First-principles data

SrHfO3/La0.5Y0.5Sc0.5In0.5O3 on PrScO3(001) | a dielectric-dependent hybrid + SOC | hole barrier from the first layer into the second -0.563 eV | computed first layer's gap 6.371 eV | computed second layer's gap 6.348 eV
crystalline Mo3ScN4 on amorphous HfO2 with 4.5 O/nm² between them | r2SCAN meta-GGA (remark: a learned potential made the glass) | work function of the parted electrode 5.439 eV
substitutional Bi impurity (As or P site) at the In0.5Ga0.5As/InP(001) interface, 0.72×10¹⁴ cm⁻² | r2SCAN meta-GGA | segregation energy (from the interior of InP) -0.04 eV | segregation energy (from the interior of In0.5Ga0.5As) 0.05 eV | shift of the band offsets (In0.5Ga0.5As less InP) 0.00 eV
CoSi on top of GaN(10-10) | r²SCAN with HSE06 band edges (remark: this method failed its lab check) | electron barrier 1.13 eV | hole barrier 2.02 eV
amorphous SiO2/largely crystalline HfO2 with an oxide layer of 50% Sc and 50% W | r2SCAN meta-GGA (remark: a learned potential made the glass) | threshold shift -0.121 V | added thickness 3.280 Å | energy per cation from its crystalline oxide 0.094 eV
Mg(0001)/C54-structured TiSi2(001) stack | r²SCAN+rVV10 (remark: this method failed its lab check) | work of separation 1.69 J/m² | work of adhesion (at most twice the metal's surface energy) 1.33 J/m² | contact angle 0 degrees
crystalline VWC2 on amorphous ZrO2 with 4.5 O/nm² between them | r²SCAN with HSE06 band edges (remark: a learned potential made the glass; doubtful) | hole barrier 3.819 eV
F-43m GaAs(110) on P-4m2 Ga2AsP(112) [zincblende (110)], fit 2 | HSE06 hybrid DFT (remark: not checked against measurements) | valence offset (film less substrate) 0.22 eV | conduction offset (film less substrate) -0.21 eV